DFT (PBEsol) gives the (100) surface of Fe2TlS2 [I4/mmm] (5.4 Å film) (remark: doubtful) a work function of 4.2 eV.

HISS gives Zn13Ni(100) [C2/m, No. 12] (10.4 Å film) a work function of 4.6 eV.